Calculated properties

Within r2SCAN, Fe5CoGe2 (space group Pn-3m, No. 224) is found to have a calculated density of 8.52 g cm⁻³, an energy relative to competing phases of 50 meV atom⁻¹, a cohesive energy (E_coh) of 4.53 eV per atom and a density of states at the Fermi level of 0.63 per eV per atom. ZrNb2O6 (space group P21/c) was studied in HSE06, where its magnetization M equals 0.00 μB per atom. BC6N (space group R3m, No. 160) was studied in r2SCAN, where its incompressibility equals 428 GPa. Within r2SCAN, KLaAg6Sc3SbO12(2-1-12) (space group P312, No. 149) is found to have a surface energy σ of 0.84 J/m^2. Within r2SCAN+rVV10, GeSiN2S (space group Cc, No. 9) is found to have a magnetization M of 0.00 μB per atom. Within r2SCAN+rVV10, NaInGeAs (space group R-3m) is found to have a volume of 25.1 Å³/atom. MgTaN2 (space group Ama2, No. 40) was studied in r2SCAN, where its volume equals 10.2 Å³/atom. Within r2SCAN, Na2RuO4 (space group Fddd) is found to have an incompressibility of 39 GPa. Within HSE06, Sr3SiO5 (space group P4/ncc) is found to have a calculated minimum direct band gap of 5.59 eV. Ba2Mn2Co4Ni4Be3Si3As4 (space group I4/mmm, No. 139) was studied in r2SCAN, where its volume equals 14.6 Å³/atom. As measured, As2Te3 (monoclinic, C2/m) has a band gap of 1.0 eV (0 K). Within HSE06, As2Te3 (space group P63) is found to have a calculated minimum direct band gap of 1.31 eV. Within r2SCAN+rVV10, MoGe3P5 (space group P-3m1, No. 164) is found to have a magnetization M of 0.00 μB per atom. When AgSbS2 (phase not stated) is measured, the band gap is 1.72 eV. Within HSE06, AgSbS2 (space group P2_1/c, No. 14) is found to have a calculated bandgap energy of 1.34 eV. Cr2Ge (space group Cmcm, No. 63) was studied in r2SCAN, where its formation energy equals 0.03 eV per atom. YNb2O6 (space group Pnma) (double counting: following, bands: pbesol, kelvin: 600) was studied in PBEsol+DMFT at 600 K, paramagnetic, where its energy gap from paramagnetic DMFT equals 0.0 eV, its ratio of the DMFT effective mass to the band mass equals 1.50, its DMFT-calculated electronic heat capacity coefficient per f.u. equals 27.2 mJ/(mol K²), its DMFT long-time local moment along one axis in the paramagnetic state, maximum over sites equals 0.30 Bohr magnetons and its max. local √⟨m_z²⟩ (DMFT) equals 1.41 Bohr magnetons. GaNbO2 (space group R3m, No. 160) was studied in r2SCAN, where its volume equals 13.4 Å³/atom. Pt3Ge5 (space group Pmn2_1, No. 31) was studied in r2SCAN, where its calculated density equals 10.88 g cm⁻³, its energy relative to competing phases equals 25 meV atom⁻¹, its cohesive energy (E_coh) equals 4.91 eV per atom and its density of states at the Fermi level equals 0.23 per eV per atom. Within r2SCAN+rVV10, Na3V2Mn2H12(101) (space group P-4, No. 81) (remark: perhaps lowered by a distortion) is found to have a surface energy σ of 0.84 J/m^2. Within r2SCAN+U, Na9Fe4Mo5O24(PO4) (space group R3m, No. 160) is found to have a formation energy of -2.06 eV per atom. Gd4MgMnCr2O12 (space group P-1, No. 2) was studied in r2SCAN+U, where its formation energy equals -3.14 eV per atom. Within r2SCAN, Ba2Sn2Te (space group I4/mmm, No. 139) is found to have an incompressibility of 32 GPa. LuAg3Br6 (space group P2_1/c, No. 14) was studied in r2SCAN+rVV10, where its formation energy equals -1.05 eV per atom. Ba4Ag3Au15 (space group R32, No. 155) was studied in r2SCAN, where its calculated density equals 12.50 g cm⁻³, its cohesive energy (E_coh) equals 3.60 eV per atom and its density of states at the Fermi level equals 0.209 per eV per atom. Within r2SCAN+rVV10, B34O9S28 (space group P3, No. 143) is found to have a magnetization M of 0.00 μB per atom.